Relaxed structures from a DFT study of cyclo[CCHCHCHCH] adsorbed on Si-terminated NiSi2(111) precovered with 5.2 CH3 per nm²

They can include metastable forms and reference structures, such as a clean host or a free molecule. Learned potentials proposed many of the starting structures, and made any amorphous part.

A slab (C11H22Ni36Si72), relaxed in rev-vdW-DF2 with the first 54 atoms held:
141
Lattice="11.5344 0 0 -5.7672 9.9891 0 0 0 27.5" pbc="T T F"
Si 0 2.22 6
Si 3.845 2.22 6
Si 7.69 2.22 6
Si -1.922 5.55 6
Si 1.922 5.55 6
Si 5.767 5.55 6
Si -3.845 8.879 6
Si 0 8.879 6
Si 3.845 8.879 6
Ni 1.922 1.11 6.785
Ni 5.767 1.11 6.785
Ni 9.612 1.11 6.785
Ni 0 4.44 6.785
Ni 3.845 4.44 6.785
Ni 7.69 4.44 6.785
Ni -1.922 7.769 6.785
Ni 1.922 7.769 6.785
Ni 5.767 7.769 6.785
Si 0 0 7.57
Si 3.845 0 7.57
Si 7.69 0 7.57
Si -1.922 3.33 7.57
Si 1.922 3.33 7.57
Si 5.767 3.33 7.57
Si -3.845 6.659 7.57
Si 0 6.659 7.57
Si 3.845 6.659 7.57
Si 1.922 1.11 9.139
Si 5.767 1.11 9.139
Si 9.612 1.11 9.139
Si 0 4.44 9.139
Si 3.845 4.44 9.139
Si 7.69 4.44 9.139
Si -1.922 7.769 9.139
Si 1.922 7.769 9.139
Si 5.767 7.769 9.139
Ni 0 0 9.924
Ni 3.845 0 9.924
Ni 7.69 0 9.924
Ni -1.922 3.33 9.924
Ni 1.922 3.33 9.924
Ni 5.767 3.33 9.924
Ni -3.845 6.659 9.924
Ni 0 6.659 9.924
Ni 3.845 6.659 9.924
Si 0 2.22 10.709
Si 3.845 2.22 10.709
Si 7.69 2.22 10.709
Si -1.922 5.55 10.709
Si 1.922 5.55 10.709
Si 5.767 5.55 10.709
Si -3.845 8.879 10.709
Si 0 8.879 10.709
Si 3.845 8.879 10.709
Si -1.885 3.322 12.283
Si 1.958 3.314 12.31
Si 5.789 3.312 12.295
Si -3.809 6.643 12.286
Si 0.04 6.642 12.29
Si 3.873 6.634 12.295
Si -5.721 9.973 12.283
Si -1.88 9.974 12.289
Si 1.952 9.968 12.275
Ni 7.721 2.202 13.017
Ni -1.883 5.544 13.027
Ni 5.805 5.534 13.044
Ni -3.793 8.86 13.026
Ni 0.039 8.857 13.022
Ni 3.884 8.86 13.018
Ni 0.027 2.2 13.05
Ni 3.882 2.187 13.07
Ni 1.948 5.539 13.069
Si 1.953 1.085 13.834
Si 5.813 1.083 13.84
Si 9.637 1.086 13.754
Si 0.028 4.421 13.836
Si 3.88 4.42 13.799
Si 7.731 4.419 13.793
Si -1.874 7.757 13.799
Si 1.964 7.761 13.838
Si 5.809 7.757 13.794
Si 7.748 2.198 15.406
Si 3.931 8.846 15.409
Si 0.079 2.206 15.488
Si -1.86 5.548 15.465
Si 5.835 5.522 15.521
Si -3.743 8.843 15.471
Si 0.058 8.835 15.453
Si 3.932 2.171 15.552
Si 1.983 5.551 15.553
Ni 9.677 1.086 16.008
Ni 3.909 4.411 16.037
Ni 7.762 4.401 16.042
Ni -1.841 7.742 16.046
Ni 5.85 7.754 16.045
Ni 1.979 1.069 16.096
Ni 5.891 1.057 16.109
Ni 0.044 4.423 16.1
Ni 2.021 7.805 16.108
Si -1.874 3.318 16.897
Si 1.991 3.308 16.928
Si 5.841 3.302 16.929
Si -3.767 6.63 16.91
Si 3.93 6.639 16.933
Si -5.701 9.945 16.903
Si 0.078 6.657 16.951
Si -1.839 9.952 16.953
Si 2.011 9.978 17.024
C 9.198 0.821 18.002
C 10.391 0.125 18.594
C 9.198 2.205 18.591
H 8.23 2.655 18.831
C 1.985 3.318 18.828
C 5.772 3.295 18.843
C -3.743 6.598 18.814
H 4.514 9.053 18.837
C 3.971 6.602 18.852
C 0.134 6.671 18.855
C -1.887 9.961 18.858
H 4.146 0.97 19.236
H 6.22 2.374 19.242
H 2.7 2.584 19.225
H 0.982 3.044 19.179
H 4.725 3.334 19.173
H 2.238 4.313 19.218
H 3.952 5.563 19.209
H -2.919 5.96 19.168
H 0.965 6.041 19.203
H 6.848 6.191 19.204
H 4.891 7.068 19.231
H -3.605 7.612 19.219
H 0.297 7.694 19.225
H -2.898 9.709 19.214
H 6.298 4.163 19.265
H -0.801 6.276 19.279
H 3.106 7.136 19.268
H -1.17 9.236 19.268
C 10.883 1.008 19.659
C 10.206 2.184 19.658
H 0.174 0.749 20.324
H -1.144 3.026 20.327

A slab (C11H22Ni36Si72), relaxed in rev-vdW-DF2 with the first 54 atoms held:
141
Lattice="11.5344 0 0 -5.7672 9.9891 0 0 0 27.5" pbc="T T F"
Si 0 2.22 6
Si 3.845 2.22 6
Si 7.69 2.22 6
Si -1.922 5.55 6
Si 1.922 5.55 6
Si 5.767 5.55 6
Si -3.845 8.879 6
Si 0 8.879 6
Si 3.845 8.879 6
Ni 1.922 1.11 6.785
Ni 5.767 1.11 6.785
Ni 9.612 1.11 6.785
Ni 0 4.44 6.785
Ni 3.845 4.44 6.785
Ni 7.69 4.44 6.785
Ni -1.922 7.769 6.785
Ni 1.922 7.769 6.785
Ni 5.767 7.769 6.785
Si 0 0 7.57
Si 3.845 0 7.57
Si 7.69 0 7.57
Si -1.922 3.33 7.57
Si 1.922 3.33 7.57
Si 5.767 3.33 7.57
Si -3.845 6.659 7.57
Si 0 6.659 7.57
Si 3.845 6.659 7.57
Si 1.922 1.11 9.139
Si 5.767 1.11 9.139
Si 9.612 1.11 9.139
Si 0 4.44 9.139
Si 3.845 4.44 9.139
Si 7.69 4.44 9.139
Si -1.922 7.769 9.139
Si 1.922 7.769 9.139
Si 5.767 7.769 9.139
Ni 0 0 9.924
Ni 3.845 0 9.924
Ni 7.69 0 9.924
Ni -1.922 3.33 9.924
Ni 1.922 3.33 9.924
Ni 5.767 3.33 9.924
Ni -3.845 6.659 9.924
Ni 0 6.659 9.924
Ni 3.845 6.659 9.924
Si 0 2.22 10.709
Si 3.845 2.22 10.709
Si 7.69 2.22 10.709
Si -1.922 5.55 10.709
Si 1.922 5.55 10.709
Si 5.767 5.55 10.709
Si -3.845 8.879 10.709
Si 0 8.879 10.709
Si 3.845 8.879 10.709
Si -1.885 3.322 12.283
Si 1.958 3.314 12.31
Si 5.789 3.312 12.295
Si -3.809 6.644 12.286
Si 0.04 6.642 12.29
Si 3.873 6.634 12.295
Si -5.721 9.973 12.283
Si -1.88 9.974 12.289
Si 1.952 9.968 12.275
Ni 7.721 2.202 13.017
Ni -1.883 5.544 13.027
Ni 5.806 5.534 13.044
Ni -3.793 8.86 13.026
Ni 0.039 8.857 13.022
Ni 3.884 8.86 13.018
Ni 0.027 2.2 13.05
Ni 3.882 2.187 13.07
Ni 1.948 5.539 13.069
Si 1.953 1.085 13.834
Si 5.813 1.083 13.84
Si 9.637 1.086 13.754
Si 0.028 4.421 13.836
Si 3.881 4.42 13.798
Si 7.731 4.419 13.793
Si -1.874 7.757 13.799
Si 1.964 7.761 13.839
Si 5.809 7.757 13.793
Si 7.748 2.198 15.406
Si 3.931 8.846 15.409
Si 0.079 2.207 15.488
Si -1.859 5.548 15.465
Si 5.835 5.522 15.521
Si -3.743 8.843 15.471
Si 0.058 8.835 15.453
Si 3.932 2.171 15.553
Si 1.983 5.551 15.553
Ni 9.677 1.086 16.008
Ni 3.909 4.411 16.037
Ni 7.763 4.402 16.042
Ni -1.841 7.742 16.047
Ni 5.85 7.754 16.044
Ni 1.979 1.069 16.096
Ni 5.891 1.057 16.109
Ni 0.045 4.423 16.099
Ni 2.021 7.805 16.109
Si -1.874 3.318 16.896
Si 1.992 3.309 16.928
Si 5.841 3.302 16.929
Si -3.768 6.63 16.91
Si 3.931 6.639 16.933
Si -5.701 9.945 16.902
Si 0.078 6.657 16.951
Si -1.839 9.952 16.953
Si 2.011 9.979 17.024
C 9.199 0.822 18.002
C 10.392 0.126 18.593
C 9.199 2.206 18.591
H 8.231 2.656 18.832
C 1.986 3.321 18.828
C 5.773 3.294 18.843
C -3.747 6.601 18.815
H 4.514 9.053 18.836
C 3.974 6.599 18.852
C 0.131 6.67 18.855
C -1.886 9.962 18.859
H 4.145 0.971 19.235
H 6.224 2.373 19.241
H 2.696 2.582 19.226
H 0.982 3.057 19.181
H 4.726 3.329 19.174
H 2.25 4.315 19.216
H 3.981 5.559 19.207
H -2.926 5.962 19.172
H 0.956 6.033 19.205
H 6.842 6.198 19.202
H 4.882 7.087 19.233
H -3.608 7.615 19.218
H 0.301 7.692 19.226
H -2.897 9.709 19.215
H 6.298 4.163 19.265
H -0.808 6.284 19.277
H 3.096 7.11 19.27
H -1.168 9.238 19.268
C 10.885 1.008 19.657
C 10.208 2.185 19.658
H 0.177 0.749 20.321
H -1.141 3.026 20.327

A slab (C11H22Ni36Si72), relaxed in rev-vdW-DF2 with the first 54 atoms held:
141
Lattice="11.5344 0 0 -5.7672 9.9891 0 0 0 27.5" pbc="T T F"
Si 0 2.22 6
Si 3.845 2.22 6
Si 7.69 2.22 6
Si -1.922 5.55 6
Si 1.922 5.55 6
Si 5.767 5.55 6
Si -3.845 8.879 6
Si 0 8.879 6
Si 3.845 8.879 6
Ni 1.922 1.11 6.785
Ni 5.767 1.11 6.785
Ni 9.612 1.11 6.785
Ni 0 4.44 6.785
Ni 3.845 4.44 6.785
Ni 7.69 4.44 6.785
Ni -1.922 7.769 6.785
Ni 1.922 7.769 6.785
Ni 5.767 7.769 6.785
Si 0 0 7.57
Si 3.845 0 7.57
Si 7.69 0 7.57
Si -1.922 3.33 7.57
Si 1.922 3.33 7.57
Si 5.767 3.33 7.57
Si -3.845 6.659 7.57
Si 0 6.659 7.57
Si 3.845 6.659 7.57
Si 1.922 1.11 9.139
Si 5.767 1.11 9.139
Si 9.612 1.11 9.139
Si 0 4.44 9.139
Si 3.845 4.44 9.139
Si 7.69 4.44 9.139
Si -1.922 7.769 9.139
Si 1.922 7.769 9.139
Si 5.767 7.769 9.139
Ni 0 0 9.924
Ni 3.845 0 9.924
Ni 7.69 0 9.924
Ni -1.922 3.33 9.924
Ni 1.922 3.33 9.924
Ni 5.767 3.33 9.924
Ni -3.845 6.659 9.924
Ni 0 6.659 9.924
Ni 3.845 6.659 9.924
Si 0 2.22 10.709
Si 3.845 2.22 10.709
Si 7.69 2.22 10.709
Si -1.922 5.55 10.709
Si 1.922 5.55 10.709
Si 5.767 5.55 10.709
Si -3.845 8.879 10.709
Si 0 8.879 10.709
Si 3.845 8.879 10.709
Si 0.036 -0.001 12.302
Si -1.893 3.315 12.308
Si 1.931 3.293 12.303
Si 5.794 3.311 12.294
Si -3.814 6.65 12.293
Si 0.026 6.632 12.284
Si 3.881 6.634 12.292
Si -1.891 9.977 12.273
Si 1.966 9.983 12.285
Ni 3.869 2.192 13.026
Ni 7.718 2.202 13.039
Ni -1.893 5.543 13.042
Ni 1.949 5.511 13.028
Ni 5.805 5.531 13.046
Ni -3.798 8.876 13.028
Ni 0.033 8.866 13.009
Ni 3.891 8.866 13.027
Ni 0.005 2.202 13.101
Si 1.956 7.749 13.692
Si 1.948 1.097 13.846
Si 5.796 1.089 13.812
Si 3.877 4.404 13.79
Si 7.733 4.414 13.8
Si -1.881 7.763 13.82
Si 5.819 7.764 13.785
Si 9.623 1.079 13.884
Si 0.024 4.428 13.859
Si 0.124 8.825 15.395
Si 3.903 2.165 15.47
Si 7.732 2.191 15.518
Si -1.884 5.535 15.511
Si 1.977 5.454 15.503
Si 5.829 5.515 15.512
Si 3.953 8.841 15.511
Si -3.752 8.869 15.469
Si 0.005 2.189 15.6
Ni 2.079 7.664 15.89
Ni 3.913 4.371 16.032
Ni 7.744 4.411 16.045
Ni 5.887 7.747 16.026
Ni 5.828 1.047 16.068
Ni 1.966 1.094 16.109
Ni 0.024 4.444 16.127
Ni -1.812 7.773 16.083
Ni 9.597 1.032 16.158
Si 5.826 3.279 16.905
Si -3.755 6.641 16.912
Si 3.96 6.603 16.863
Si 0.118 6.732 16.923
Si -1.867 9.962 16.911
Si -1.899 3.3 16.983
Si 1.983 3.312 16.963
Si 1.875 9.763 17.012
Si -5.71 9.939 16.971
C 1.114 8.925 18.554
H 1.685 6.807 18.748
C 0.792 7.445 18.666
C 5.825 3.243 18.807
C -3.635 6.658 18.81
C 4.075 6.651 18.77
C 9.61 3.289 18.89
C 1.975 3.367 18.868
C -5.707 9.957 18.874
H -2.601 6.426 19.104
H 5.131 6.561 19.058
H -0.172 0.979 19.235
H 5.025 2.574 19.159
H 6.787 2.864 19.18
H 5.654 4.247 19.219
H 1.722 4.376 19.227
H 3.519 5.823 19.233
H 3.689 7.603 19.162
H -3.869 7.663 19.19
H 8.972 2.472 19.258
H 1.231 2.66 19.262
H -0.907 3.138 19.278
H 2.959 3.079 19.264
H -2.303 4.245 19.277
H 7.222 5.926 19.273
H 5.067 9.271 19.271
H -4.717 9.667 19.256
C 0.43 9.543 19.579
H 6.174 0.628 19.758
C -0.085 7.331 19.849
H -0.464 6.385 20.237
C -0.299 8.575 20.366
H -0.914 8.815 21.234
